Simulation summary

* (101)-oriented α-cristobalite SiO2 capped with 4.9 Cl atoms per nm² of surface, reaction Cl* + HfCp(NMe2)3 → NMe2* + Hf(C5H5)Cl(NMe2)2 (HfCp(NMe2)3 = (cyclopentadienyl)tris(dimethylamido)hafnium), 1.63 nm² supercell, gas pressure 10 Pa: transition-state theory on rev-vdW-DF2//r2SCAN+rVV10 (remark: this method missed its lab check on sticking probabilities; a lower path may exist) log10(r_net / s⁻¹) per site at 150 °C, competing reactions neglected -9.8, log10(r_net / s⁻¹) per site at 250 °C, competing reactions neglected -8.7, log10(r_net / s⁻¹) per site at 350 °C, competing reactions neglected -7.9, log10(r_net / s⁻¹) per site at 450 °C, competing reactions neglected -7.3
* a-HfO2 with a surface OH coverage of 6.7 per nm², reaction Hf(NMe2)4 → HfC8H24N4(H)* (in which the surface's O-H bond parts, with what it took from the surface in brackets; Hf(NMe2)4 = tetrakis(dimethylamido)hafnium) at a full inhibitor layer of benzotriazole (bound by benzotriazole + OH* → C6H4N3* + H2O; 4.2 per nm²), 1.19 nm² supercell, gas pressure 10 Pa: transition-state theory on rev-vdW-DF2//r2SCAN+rVV10 (remark: not checked against measurements; a product has no bond to the surface, and might desorb; includes a rearrangement of the surface; one patch of a glass that a learned potential made; other bonds change too; the inhibitors move aside, over an unknown barrier; with estimated vibrations) log10 of the rate constant of the reverse reaction in s⁻¹ at 250 °C -8.6
* Mo native oxide, modeled as a-MoO3 with 4.1 OH/nm², reaction C6H6N* + H2 → aniline + H* at a full inhibitor layer of aniline (bound by aniline + OH* → C6H6N* + H2O; 2.7 per nm²), 1.46 nm² supercell: r2SCAN+rVV10 (remark: a structure isn't fully relaxed; one patch of a glass that a learned potential made) H–N separation at the saddle point for the bond that forms 1.39 angstrom, H–Mo separation at the saddle point for the bond that forms 2.04 angstrom, interatomic H–H distance at the TS for a bond that breaks 0.94 angstrom, N–Mo separation at the saddle point for the bond that breaks 2.22 angstrom, lower limit on the imaginary-mode wavenumber at the TS 1173 cm⁻¹, ZPE contribution to the energy of the transition state measured from the separated reactants 0.11 eV
* clean molybdenum (110) surface, H2 adsorbed on a full inhibitor layer of trimethoxy(phenyl)silane (bound by SiPh(OMe)3 → SiC9H13O3* + ½ H2; 1.3 per nm²), 1.54 nm² supercell: RPBE//r2SCAN+rVV10 (remark: r2SCAN+rVV10 missed its lab check on layers' densities and losses) energy change on adsorption of the intact molecule (negative if bound) -0.03 eV
* clean tungsten (110) surface, reaction SiH3(NiPr2) → SiH3* + NiPr2* (SiH3(NiPr2) = (diisopropylamino)silane) at a full inhibitor layer of aniline (bound by aniline → C6H6N* + ½ H2; 2.7 per nm²), 1.48 nm² supercell, gas pressure 10 Pa: transition-state theory on rev-vdW-DF2//r2SCAN+rVV10 (remark: not checked against measurements; from a constrained structure, not a true saddle; other bonds change too; the inhibitors move aside, over an unknown barrier; the product can fall back, so it assumes a further step that takes 1 s; with estimated vibrations) log10(r_net / s⁻¹) per site at 150 °C, competing reactions neglected -26.7, log10(r_net / s⁻¹) per site at 250 °C, competing reactions neglected -22.1, log10(r_net / s⁻¹) per site at 350 °C, competing reactions neglected -20.7
* hydroxylated h-La2O3(0001) with 10.0 OH nm⁻², reaction C4H9S* + H* → BuSH at a full inhibitor layer of butanethiol (bound by BuSH + OH* → C4H9S* + H2O; 5.8 per nm²), 1.20 nm² supercell: transition-state theory on optB88-vdW//r2SCAN+rVV10 (remark: r2SCAN+rVV10 missed its lab check on layers' densities and losses; the loss may only thin the layer; the slab has a lower form; the surface has many forms, and lower ones may exist) log10(r_net / s⁻¹) per site at 150 °C, competing reactions neglected 2.5, log10(r_net / s⁻¹) per site at 250 °C, competing reactions neglected 5.5, log10(r_net / s⁻¹) per site at 350 °C, competing reactions neglected 7.5, log10(r_net / s⁻¹) per site at 450 °C, competing reactions neglected 8.8
* clean TiN(100), reaction Mo(CO)6 → Mo(CO)5* + CO* at a full inhibitor layer of ethanol (bound by EtOH → C2H5O* + ½ H2; 6.7 per nm²), 1.78 nm² supercell, gas pressure 10 Pa: transition-state theory on rev-vdW-DF2//r2SCAN+rVV10 (remark: not checked against measurements; from a constrained structure, not a true saddle; its electronic state is in doubt; with estimated vibrations) Arrhenius activation energy at 250 °C, relative to the adsorbed state 1.97 eV, log10(k/s⁻¹) from the adsorbed state at 250 °C -8.4, log10 of the forward turnover frequency in s⁻¹ at 250 °C, neglecting the reverse reaction -19.1
* bare WC(0001), ending in W, reaction MoO2Cl2 → MoOCl* + O* + Cl* (in which further bonds part too), 0.88 nm² cell: RPBE//r2SCAN+rVV10 (remark: r2SCAN+rVV10 missed its lab check on barriers; a bond of the adsorbed molecule is much longer than in the gas; a lower path may exist; a lower, reacted state exists; a structure isn't fully relaxed; other bonds change too) ΔE‡ (from the adsorbed state) 1.19 eV